hydroxyl-terminated monoclinic-phase HfO2(-111) carrying 2.3 singly coordinated and 2.3 bridging OH groups per nm², after 1.5 OH groups per nm² were each replaced by one F (1.31 nm^2 surface supercell) was studied in r2SCAN+rVV10 (remark: from a provisional projection), where its mean ICOHP per F–Hf bond, added F with 1 Hf neighbours equals -6.17 eV and its mean ICOBI per F–Hf bond, added F with 1 Hf neighbors equals 0.69.